Calculated properties

Sr7Ir4O15 (P21) by r2SCAN → hole mass along the b-axis 6.1 m0, hole effective mass at 2° from the normal to the bc plane 6.3 m0, hole effective mass at 2° from the c axis 36 m0
monoclinic BaLa5Se6 (No. 12) by r2SCAN+rVV10 → average QTAIM atomic volume of Ba 26.1 Å³, average QTAIM atomic volume of La 23.9 Å³, average QTAIM atomic volume of Se 33.9 Å³